Simulation summary

PET-OMat-S (machine-learned potential) gives the (100) surface of orthorhombic FeNi₃ (Pmmn) (6.1 Å thick) an E_surf of 2.08 J m⁻².
PBEsol predicts that the (100) surface of Sc2Ni2In (P4/mbm) (10.6 Å film) has an E_surf of 1.63 J m⁻².
PET-MAD-S 1.6 (machine-learned potential) gives the (112̄0) surface of rhombohedral Sn₂Si₃C₂Ge₃ (R3m) (5.6 Å thick) an E_surf of 0.70 J m⁻².
PBEsol predicts that the (110) surface of TaNbTc2 (Fm-3m) (4.5 Å film) (remark: doubtful: it includes the strain energy of another functional's geometry) has an E_surf of 3.00 J m⁻².